phosphorus oxynitride (PON) (space group Cc) by hybrid DFT (HSE06) => calculated smallest valence-to-conduction band separation at the same k-point 7.22 eV, density 2.64 g/cm3, decomposition energy (negative if stable) -53 meV per atom
Pb2SeI2 (space group R-3m) by r2SCAN+rVV10 (remark: without LO-TO splitting) => maximum zone-center phonon frequency (no LO-TO splitting) 136 cm⁻¹
Pr4O5Se (space group Cm) by hybrid DFT (HSE06) (remark: 4f levels left out) => calculated smallest valence-to-conduction band separation at the same k-point 4.52 eV
Sc2AlO6B (space group C2/m), temperature: 300 by DFT (r2SCAN) => highest principal lattice thermal conductivity (LTC) at 300 K from an r2SCAN phonon BTE calculation 11.15 W/m·K, minimum over directions of the r2SCAN lattice thermal conductivity (LTC) at 300 K 4.79 W/m·K, κL,max/κL,min (r2SCAN, 300 K) 2.3, isotopically pure average lattice thermal conductivity at 300 K (r2SCAN, BTE) 7.83 W/m·K, r2SCAN average phonon linewidth-to-frequency ratio at 300 K 1.9 %, wave-like tunneling fraction of the lattice thermal conductivity at 300 K from the Boltzmann transport equation with r2SCAN 8 %
Cs2BrClF2 (space group Cmmm) by DFT (r2SCAN) => high-frequency relative permittivity 2.69, min. optical phonon freq. (Γ point) 33 cm⁻¹, top of the phonon spectrum at Γ with the LO–TO correction applied 399 cm⁻¹, lowest polar phonon frequency 70 cm⁻¹, zero-frequency birefringence 1.98
yttrium carbodiimide (Y2(CN2)3) (space group C2/m) by DFT (r2SCAN) => high-frequency relative permittivity 3.47, min. optical phonon freq. (Γ point) 112 cm⁻¹, top of the phonon spectrum at Γ with the LO–TO correction applied 2256 cm⁻¹
HgBaAsH (space group R3m) by hybrid DFT (HSE06) => calculated smallest valence-to-conduction band separation at the same k-point 1.96 eV, density 4.54 g/cm3, decomposition energy (negative if stable) 265 meV per atom
ZnHg2Te2Br2 (space group I212121), temperature: 300 by Boltzmann equation in PET-MAD, on a structure that the potential relaxed and DFT didn't => MLIP-BTE ⟨κ_lat⟩ at 300 K 0.28 W/m·K, phonon thermal conductivity in the direction of highest conductivity at 300 K from Boltzmann transport calculations with an ML potential 0.30 W/m·K, κL along the lowest-κ direction at 300 K (MLIP, BTE) 0.25 W/m·K, ratio of maximum to minimum directional lattice thermal conductivity at 300 K from the Boltzmann transport equation with a machine learning interatomic potential 1.18, mean phonon thermal conductivity κph at 300 K for isotopically pure material (Boltzmann transport, machine-learned force field) 0.28 W/m·K, mean relative phonon linewidth at 300 K (BTE, machine-learning potential) 5.1 %
Th2ZnSi2 (space group Immm) by DFT (r2SCAN) => density 8.75 g/cm3, crystal binding energy relative to isolated atoms 5.13 eV per atom, total DOS at the Fermi energy 0.298 per eV per atom
ScTiMo2C4 (space group P-3m1) by linear response in r2SCAN => electron-phonon coupling constant λ (r2SCAN) 1.35
TiB12 (space group Fm-3m) by DFT (r2SCAN) => net spin moment 0.0 Bohr magnetons per atom
Ag2BaSe2 (space group P-3m1) by r2SCAN+rVV10 => density 6.48 g/cm3, decomposition energy (negative if stable) 18 meV per atom, crystal binding energy relative to isolated atoms 3.82 eV per atom
TaUB4 (space group P6/mmm) by DFT (r2SCAN) => V/N 10 Å3/atom
HgPt5As (space group P4/mmm) by phonons alone in PBEsol, at 300 K => 300 K mean free path of conduction electrons 11.5 nm
Sn2ZnCaO6 (space group R3) by hybrid DFT (HSE06) => calculated smallest valence-to-conduction band separation at the same k-point 3.85 eV
ZnLiKO2 (space group Pnma) by hybrid DFT (HSE06) => calculated smallest valence-to-conduction band separation at the same k-point 3.86 eV